Computed values

PBEsol predicts that PdCuSn2 (P-3m1) has a line resistivity at 8 nm linewidth and 300 K (square cross-section) of 18.7 uOhm cm.
r²SCAN gives AlB2P3O12 (C2) a high-frequency dielectric constant ε_∞ of 2.58, a frequency of the lowest Γ-point optical mode of 80 cm⁻¹ and a maximum zone-center phonon frequency with LO-TO splitting of 1286 cm⁻¹.